First-principles data

## a-GeSe₂, reaction Ge-Se + H2O → Ge-OH + H-Se of one molecule with one Ge-Se bond, scission of a representative 2.4 Å bond, with 4 Se around the attacked germanium and 2 Ge subtending 101° at the leaving selenium
transition-state theory on r²SCAN+rVV10 results
remark: not checked against measurements; a learned potential made the glass; the highest of 2 saddles; no tunnelling or back reaction
log₁₀ A (pre-exponential factor A in s⁻¹, with zero-point correction, 900 °C): 10.8

## excess Ru atom in non-crystalline La₂Hf₂O₇, net charge 0, mean of the cells
DFT (r2SCAN) results
remark: a learned potential made the glass
Bader charge on the ruthenium (Ru) atom at the migration transition state: 0.26 e
M_tot at the migration TS: 0.0 Bohr magnetons
nearest-neighbour distance of Ru at the migration saddle point: 2.04 Å
E_strain of the glass (transition state of migration): 1.48 eV

## hafnon (HfSiO₄), germanium substituting for hafnium, charge +1, spin 1/2, about C1 symmetry, nucleus: Si with 4 O at 1.57 to 1.67 Å, 1.67 Å from the atom with the most spin
DD-PBE0 on HSE06 geometries results
integrated spin magnetization in the atom's Voronoi volume: -0.013 electrons

## beta-Ga₂O₃ in C2/m, calcium substituting for gallium complexed with lithium substituting for gallium, charge 0, spin 1/2, on the Ga site with 4 O at a mean 1.84 Å and the Ga site with 6 O at a mean 2.00 Å, about C1 symmetry, nucleus: Ga with 6 O at 1.92 to 2.18 Å, 2.18 Å from the atom with the most spin
DD-PBE0 on HSE06 geometries results
⁶⁹Ga nuclear quadrupole coupling eQV_zz/h: 19.1 MHz
integrated spin magnetization in the atom's Voronoi volume: -0.001 electrons

## B1 MgO, sodium substituting for magnesium complexed with titanium substituting for magnesium, charge 0, spin 1/2, about Cs symmetry, nucleus: Ti with 6 O at 1.98 to 2.12 Å, part of the defect and with the most spin
hybrid DFT (HSE06) results
remark: transition-metal guests' couplings missed their lab check; the orbital term is left out, and may be large
axial component of the ⁴⁷Ti hyperfine tensor, (A∥ − a_iso)/2: 17.6 MHz

## monoclinic HfO2 in P21/c, In on Hf's site next to Ta on Hf's site, charge -1, spin 1/2, about C1 symmetry, nucleus: Ta with 7 O at 2.01 to 2.23 Å, part of the defect and with the most spin
PBEsol on HSE06 geometries results
remark: transition-metal guests' couplings missed their lab check; much of the isotropic part may be the PAW potential's error; the PAW potential made test molecules' isotropic parts too large; the orbital term is left out, and may be large; the isotropic part lacks core polarization
A_iso(¹⁸¹Ta): -252 MHz

## O vacancy with added H near the Si₄O₅N₂/Si(001) interface, located in Si, interface 2 at a distance of 0.6 Å
hybrid DFT (HSE06) results
remark: one site in one model; a nearby site is lower; a lower state of another sort isn't counted; not checked against measurements
energy released on binding a free H atom, with the defect in charge state 0 both before and after: 1.74 eV
E_bind (isolated H atom reference, E_F = E_VBM(Si), > 0 if bound): 2.35 eV
energy required to remove H as a free atom with E_F at the center of the Si bandgap: 1.79 eV
energy gained on binding a free hydrogen atom when the Fermi level lies at the conduction band minimum of silicon: 1.84 eV

## bare InP(110), C atom (bonded to 3 H and N; one of 2 alike) of intact adsorbed SiMe3(NMe2), coverage 0.68 per nm²
HSE06 ΔSCF on r²SCAN+rVV10 geometries results
remark: its lab check passed, but had no case like this
C 1s core ionization energy (relative to the vacuum level of the surface with no adsorbate, calibrated using one experimental peak): 290.55 eV

## O vacancy near the SiO₂/Al₀.₂₅Ga₀.₇₅N interface, polar faces of Al₀.₂₅Ga₀.₇₅N, 5.9 Å into the amorphous SiO2 from interface 1, the metal face, (0001), of Al0.25Ga0.75N against SiO2, total charge 0, reaction: among the atoms of Si-Si + H2, a step that breaks H-H and forms Si-H and Si-H
RPBE results
remark: one path at one site in one model; may include a change elsewhere in the stack; the reactants have a lower arrangement; not checked against measurements
ΔE_rxn: -2.74 eV

## Zn at the (221)[1-10] Σ9 STGB of fcc Rh, solute coverage 1.15 atoms/nm²
RPBE results
remark: the same calculation in r2SCAN missed its lab check
E_seg at the most stable site (reference: most stable site in bulk Rh, negative = bound): -0.11 eV

## (111)-oriented silicon in which every top surface atom carries one H atom, etch step (*Si)3Si• + IF5(g) → (*Si)3SiF + IF4(g) (the dangling bond taking F from IF5), cell area 1.15 nm²
HSE06-D3(BJ)//r²SCAN+rVV10 results
remark: this method missed its lab check on barriers; a state is metallic, and so sensitive to the k-mesh; its electronic state is in doubt; semilocal DFT tends to lower or remove radicals' barriers
E_a,rev (from adsorbed products): 2.00 eV
overall activation energy (maximum energy rise from any state to any later state, desorption included): 0.41 eV

## gas-phase dissociative ionization e⁻ + CoCp(CO)(CNMe) → CoCp(CNMe) + CO⁺ + 2 e⁻, CNMe: methyl isocyanide
r²SCAN-D4//ωB97X-D3(BJ) results
remark: not checked against measurements
thermochemical threshold at 0 K: 15.79 eV

## aqueous species Ga(C₆H₁₅NO₃)(H₂O)₅³⁺, octahedral, singlet, ligand bound by 1 alcohol O, protonated at alcohol O ×2 and amine N; ligand, in any protonation state: triethanolamine
B3LYP-D4/C-PCM with 12 explicit outer waters results
mean bond length from Ga to the ligand's alcohol O: 1.891 Å
mean Ga–O(H2O) bond length: 2.028 Å
number of solute–outer water hydrogen bonds with the solute as donor: 10
H-bond count with outer waters (solute as acceptor): 5

## an α-In2Se3-type monolayer of In2SSe2 (Se-In-S-In-Se from the bottom), relaxed from a polar start, fourfold metal below and sixfold above
HSE06 on r²SCAN+rVV10 geometries results
remark: not checked against measurements
energy of the valence band top at the Gamma point measured from the vacuum level above: -7.000 eV
conduction band minimum at Γ relative to the top vacuum level: -5.358 eV

## 2H-MoS2 in P63/mmc, Cl on S's site next to Ti on Mo's site, 2H polytype, at the measured lattice, charge -1
DFT (r2SCAN) results
remark: such values missed their lab check, which had only other elements
initial-state Mo 3d BE shift vs. the perfect crystal (avg. of 2 atoms, 4.1 Å from defect center): -0.58 eV
initial-state S 2p BE shift vs. pristine bulk (one atom, 4.1 Å from defect center): -0.30 eV

## clean Mo(110) surface, surface Mo atom (bonded to 10 Mo, and to C of the adsorbate; level with the adsorbate-free surface's top heavy atom; one of 2 alike) beside intact adsorbed CpH, coverage 0.89 × 10¹⁴ cm⁻²
r²SCAN ΔSCF on r²SCAN+rVV10 geometries results
remark: its lab check passed, but had no case like this
E_B(Mo 3d5/2) (E_F = 0, calibrated to one experimental line): 227.67 eV
Mo 3d5/2 core-level shift with respect to the substrate line: -0.22 eV
initial-state term of ΔE_B(Mo 3d5/2) relative to the substrate line: -0.10 eV
relaxation contribution to the Mo 3d5/2 chemical shift with respect to the substrate peak: -0.12 eV

## interstitial hydrogen in amorphous indium scandium oxide (In:Sc = 5:1), charge +1, hydroxyl O bonded to Sc at 2.13 and 2.14 Å and In at 2.39 Å, next O at 1.92 Å from H
DFT (r2SCAN) results
remark: a learned potential made the glass; this method's wavenumbers just missed their lab check
harmonic O–H stretch wavenumber: 3413 cm^-1
O–H distance: 0.980 Å
Bader charge of H: 0.59 e

## porous organosilicate glass (SiCOH) with two methyl groups to three Si (modelled as Si27C18O45H54), reaction Si-CH3 + CH3OH → Si-OCH3 + CH4 of one molecule with one Si-CH3 bond, at one 1.83 Å bond picked as typical, with the attacked Si bonded to 3 O and 1 C, and the leaving C to 3 H and 1 Si at angles of 110°, 110° and 112° to the bond
r²SCAN+rVV10 results
remark: this method missed its lab check on reaction energies; the glass is a bond-switching model
energy change on reaction (starting from the free gas and the empty glass, by-product lost to the gas phase, negative if energetically favoured): -1.22 eV

## aqueous cleavage of the Si-N bond of SiCl(OH)2-NHSiH3 (a cluster model of nitride with leftover Cl) by OH⁻ with N(CH3)4⁺, reactants plus 3 explicit H2O, preformed etchant complex conc. 1 M, associative mechanism, alt. to lowest path found
ωB97M-V/SMD//B3LYP-D4 results
remark: this method missed its lab check; ωB97M-V's Si-N barriers are far below those from measured etch rates
ΔG‡ at 25 °C (maximum rise in G from the reactants or any prior minimum): 74.7 kJ/mol

## a-InGaZnO (In:Ga:Zn = 1:3:2), O atom (neighbours Ga at 1.86 Å (which has 4 O), Zn at 1.95 Å (4 O), Zn at 1.97 Å (4 O), In at 2.32 Å (6 O)), melt-quench model no. 7, without defects, 1 eV smearing, energy calibration from the experimental ZnO peak position
LAK with a full core hole on r²SCAN geometries results
remark: not checked against measurements; a learned potential made the glass
O K-edge σ_abs at peak 1 of 3: 1.29 Mb
O K-edge XAS peak cross-section (peak 2 of 3): 0.89 Mb
O K-edge absorption cross section at the 3rd of 3 peaks: 0.41 Mb

## a-InGaZnO (In:Ga:Zn = 1:4:1), In atom (bonded to 5 O; 2.68 Å from the defect) at interstitial H (charge +1; as a hydroxyl; nearest metals Zn at 2.4 Å, In at 2.7 Å, In at 2.8 Å, Zn at 2.9 Å and Ga at 3.2 Å)
LAK on r²SCAN geometries results
remark: such values missed their lab check, which had only other elements; a learned potential made the glass
¹¹⁵In nuclear quadrupole coupling constant (C_Q): 276 MHz

## perovskite-phase SrZrO₃ with 2 lanthanum substituted for strontium and 1 strontium vacancy for every 8 formula units, most stable of the arrangements considered, mechanically free, symmetry Pm, pseudocubic a, b, c from shortest to longest
r²SCAN+rVV10 results
remark: this method missed its lab check; the cell is polar, so this may be a frozen ferroelectric's response
wavenumber of the soft transverse optical phonon polarised along a: 229 cm^-1
soft-mode frequency along the b axis: 225 cm^-1
polar soft-mode frequency ω_SM along c: 230 cm^-1
soft-mode fraction of the ionic dielectric constant along a: 0.15
soft-mode fraction of the ionic dielectric constant along b: 0.18
fraction of the c-axis ionic permittivity due to the soft mode: 0.10

## wurtzite GaN, fluorine substituting for nitrogen complexed with phosphorus substituting for nitrogen, charge +1, spin 1/2, about C1 symmetry, nucleus: Ga with 3 N at 1.94 Å and 1 P at 2.25 Å, 3.6 Å from the atom with the most spin
hybrid DFT (HSE06) results
remark: this charge is never the stable one
⁶⁹Ga nuclear quadrupole coupling eQV_zz/h: 5.23 MHz
asymmetry parameter of the electric-field-gradient (EFG) tensor: 0.36
integrated spin magnetization in the atom's Voronoi volume: 0.009 electrons
atomic s spin population ρ_s (PAW sphere): 0.002 electrons
N_p↑ − N_p↓ in the atom's PAW sphere: 0.003 electrons
d-projected spin magnetization within the atom's PAW sphere: 0.001 electrons

## theta-Al₂O₃, magnesium substituting for aluminum, charge +1, spin 1, on the Al site with 6 O at a mean 1.93 Å, about Cs symmetry, nucleus: Mg with 6 O at 1.94 to 2.12 Å, part of the defect, 2.11 Å from the atom with the most spin
DD-PBE0 on HSE06 geometries results
remark: the isotropic part lacks core polarization
A_iso(²⁵Mg): 1.88 MHz
anisotropic ²⁵Mg hyperfine coupling constant b (A∥ = a + 2b): 0.14 MHz

## hydroxylated monoclinic ZrO2(001), with 7.5 bridging OH per nm², after adsorbing 5.6 HF per nm², removal of one surface atom as ZrF4(g), 1.07 nm² cell
RPBE//r²SCAN+rVV10 results
remark: not checked against measurements; a lower structure may exist; a rebuilt layer, which a real surface needn't reach; an upper bound
removal energy at the easiest site found, with any ligands taken from the surface: 2.79 eV

## IrO₂ in P4₂/mnm, vacancy-assisted manganese migration, at an Ir lattice site with a paired Ir vacancy, rich limits bounded by the pure elements or by spontaneously forming vacancies, no competing compounds included
PBEsol on r²SCAN geometries results
remark: the same calculation in r2SCAN missed its lab check; a saddle isn't fully relaxed; a lower path may be missing; diffusion in real samples may be far faster
E_a for diffusion, equilibrium c_v, Ir-rich: 7.21 eV
E_a for diffusion, equilibrium c_v, O-rich: 4.55 eV

## (0001) surface of β-Si₃N₄ covered with NH₂ (6.0 nm⁻²) and NH (6.0 nm⁻²), reaction N-SiH3* + N2H4 → N-SiH2(NHNH2)* + H2 (co-reactant's ligand exchange; following N-H* + SiH3(NiPr2) → N-SiH3* + HNiPr2; the grafted Si is bonded to one NH of the surface), cell area 1.50 nm²
RPBE//r²SCAN+rVV10 results
remark: r2SCAN+rVV10 missed its lab check on barriers; a higher saddle may lie on the way; the saddle covers only a later part of the step
energy barrier relative to the adsorbed reactants: 1.49 eV
transition-state energy relative to the separated reactants: 1.44 eV

## first intermediate in the aqueous cleavage of the Ge-Ge bond of Ge(OH)3-GeH3 (a cluster model of germanium) by HF2⁻ with NH4⁺, 3 further explicit waters, etchant at 1 mol/L, its parts already together, associative path; at this point: adduct
B3LYP-D4/C-PCM results
Ge-Ge bond distance (bond to the leaving group): 2.432 Å
internuclear separation R(Ge–F) of the new bond: 2.050 Å
angle between the newly formed bond and the leaving-group bond: 87 °

## hexagonal BN, carbon substituting for boron complexed with carbon substituting for nitrogen, at the measured lattice, charge -1, spin 1/2, about C2v symmetry, nucleus: N with 1 C at 1.42 Å and 2 B at 1.44 to 1.46 Å, 1.42 Å from the atom with the most spin, mean of 2 alike
hybrid DFT (HSE06) results
N_p↑ − N_p↓ in the atom's PAW sphere: -0.015 electrons

## a free-standing (10-11) film of 6 cation layers cut from hexagonal (P-3m1) La2O3, indexed on a 3.9 × 3.9 × 6.1 Å cell, 2×1 cell, with 5 H2O taken up on each face per 55 Å² cell
PBEsol on r²SCAN+rVV10 geometries results
remark: the same calculation in r2SCAN+rVV10 missed its lab check
surface energy σ (mean of both faces, relative to the crystal and free H2O at 0 K): -0.8 J m-2
[E(slab + n H₂O) − E(bare slab) − n E(H₂O)]/n: -1.394 eV

## second TS of hydrolytic In–As bond scission by H2O in aqueous In(OH)₂(H₂O)-AsH₂ (a molecular model of InAs), 1 further explicit water, in pure water, hydrolysis; at this point: In-As breaks
B3LYP-D4/C-PCM results
r(In–As_leaving): 3.391 Å
magnitude of the imaginary vibrational frequency: 33 cm^-1

## transfer of one iodine atom from AlI₃* to the surface, leaving AlI₂*, on NiAl(110) (Al/Ni-terminated, 3.2 preadsorbed PF₃/nm²), supercell area of 0.94 nm²
harmonic transition-state theory on RPBE//rev-vdW-DF2 results
remark: the saddle has no imaginary mode on a rigid slab; the layer rearranges into a higher form than its reference, and a lower one may exist; any barrier to entering the layer is left out; an earlier saddle may be higher; may be too fast, as any rise to the separated fragments isn't counted
log10 of the reactive sticking coefficient at 300 °C, neglecting site blocking by the layer: -14.1